With HSE06, we obtain for O vacancy near the amorphous Al2O3/amorphous SiO2 interface (mixed Al/Si coordination (1 Al, 1 Si), 0.5 Å inside a-SiO2 from interface 1) (remark: one site in one model; this method missed its lab check) a transition level above valence band of amorphous Al2O3 (+2/0) of 2.06 eV, a transition level below conduction band of amorphous Al2O3 (+2/0) of 3.37 eV, a transition level above valence band of amorphous SiO2 (+2/0) of 2.59 eV and a transition level below conduction band of amorphous SiO2 (+2/0) of 4.89 eV.